BaSrCa2O4 (Cmmm) was studied in GGA-PBEsol (remark: doubtful: the cell and its end members may not have kept one structure), where its alloy formation enthalpy from the Cmmm parent compounds BaSr3O4 and BaCa3O4 equals 46.36 meV/atom.